gas-phase silylation reaction SiH3N(CH3)2 + SiHCl3 → SiH3SiCl3 + HN(CH3)2 by ωB97X-D3(BJ) => length of the first reactant's silicon–nitrogen bond undergoing reaction 1.72 angstrom, Mayer bond order of the first reactant's reacting silicon–nitrogen bond 1.11, q(Si) (Hirshfeld, reactant 1) 0.34 e, length of the reacting H–Si bond in the second reactant 1.47 angstrom, Mayer bond order of the reacting H-Si bond in the second reactant 0.94
third intermediate in the aqueous cleavage of the Si-N bond of Si(NH2)2(OH)-NHSiH3 (a cluster model of silicon nitride) by H2O2 (keeping its O-O bond), 3 further explicit waters, etchant at 1 mol/L, associative path; at this point: adduct by B3LYP-D4/C-PCM => interatomic distance r(Si-N) for the bond to the departing group 1.987 angstrom
the first intermediate in the aqueous cleavage of the Si-N bond of Si(NH2)3-NHSiH3 (a cluster model of silicon nitride) by HF, 3 further explicit waters, etchant at 1 mol/L, associative path; at this point: adduct by B3LYP-D4/C-PCM => interatomic distance r(Si-N) for the bond to the departing group 1.740 angstrom, Si–F bond distance (new bond) 1.726 angstrom, entering group–reaction centre–leaving group bond angle 90 °
intermediate in the aqueous cleavage of the Si-N bond of SiH(OH)2-NHSiH3 (a cluster model of silicon nitride) by H3PO4, 3 further explicit waters, etchant at 1 mol/L, associative path; at this point: adduct by B3LYP-D4/C-PCM => interatomic distance r(Si-N) for the bond to the departing group 2.020 angstrom